First-principles data

Q: What does GGA-PBEsol give for trigonal CN<sub>2</sub>Nb<sub>6</sub> (space group P312, No. 149)?
A: The mean atomic volume is 13.3 Å³ per atom.

Q: What does DFT-LDA give for GeCO4 (space group C2)?
A: The calculated smallest direct gap is 3.271 eV.

Q: What does GGA-PBEsol give for CoAgAl (space group F-43m) (remark: not the ground state)?
A: The mean atomic volume is 16.5 Å³ per atom.

Task: estimate the r2SCAN meta-GGA result for tetragonal HfO<sub>6</sub>Sr<sub>2</sub>Zr (space group P4/mmm, No. 123).
Answer: ΔE<sub>f</sub> -3.58 eV per atom

Q: What does DFT-LDA give for trigonal Cd<sub>5</sub>HgS<sub>6</sub> (space group P3m1, No. 156) (strained +2.25% in shear between [0001] and [11-20])?
A: The hole eff. mass (directional harmonic avg.) is 0.217 m_e, the energy relative to the unstrained structure is 0.581 meV/atom and the shear component of the stress tensor is 0.337 GPa.

Q: What does r2SCAN meta-GGA give for trigonal Mn<sub>2</sub>Sb<sub>2</sub>Sc (space group P-3m1, No. 164) ((0001) biaxial strain, ε = +2.4%)?
A: The magnetic moment is 0.00 μB per atom.

Task: estimate the HSE06@PBE result for hexagonal ordered Mo<sub>0.5</sub>W<sub>0.5</sub>O<sub>2</sub> (space group P-6m2, No. 187).
Answer: calculated band-gap energy 1.20 eV

Task: estimate the PET-OMat-S (machine-learned potential) result for a two-dimensional crystal of S<sub>8</sub>Sn<sub>2</sub>TiZr (+3% in-plane biaxial strain).
Answer: energy relative to the unstrained structure 15.73 meV/atom and average in-plane stress σ<sub>2D</sub> (+ tensile, − compressive) 2.038 N/m

Q: What does r2SCAN meta-GGA give for monoclinic Cu<sub>4</sub>In<sub>3</sub>O<sub>8</sub>Sc (space group P2/m, No. 10) (remark: doubtful)?
A: The hole eff. mass (directional harmonic avg.) is 2.985 m_e.

Q: What does GGA-PBE give for a sheet of GeI2?
A: The E<sub>vac</sub> − E<sub>CBM</sub> is 3.83 eV.

Q: What does GGA-PBE give for cubic F<sub>3</sub>Y (space group Pm-3m, No. 221)?
A: The Poisson's ratio (Voigt–Reuss–Hill average) is 0.324.

Task: estimate the GGA-PBE result for Al4Te2SeS (space group Pm, #6).
Answer: hole eff. mass (directional harmonic avg.) 1.377 m_e